Computed values

Compound, Space group, Method, Calculated smallest direct gap [eV]
BeAg2SnS4, I-42m, DFT (LDA), 0.179